First-principles data

Within harmonic transition-state theory on optB88-vdW//rev-vdW-DF2, the reaction MoHI3* → MoI3* + H* on Mo(110) (remark: the same calculation in rev-vdW-DF2 missed its lab check on barriers) is found to have a lg(k_fwd/s⁻¹) at 200 °C of 9.9, a lg(k_fwd/s⁻¹) at 300 °C of 10.5 and a lg(k_fwd/s⁻¹) at 400 °C of 10.9.